compound; space group; method; result
BeEuF₄; No. 88; r2SCAN+rVV10; magnetic moment per atom 1.2 μB/atom
CaPbF6; Fm-3m; r²SCAN; formation energy per atom -2.9 eV per atom
Ni₂Ce₃B₂N₃; No. 139; PBE; formation energy per atom -1.1 eV per atom
FeNF₃; No. 123; r2SCAN+U; volume per atom 12 Å3/atom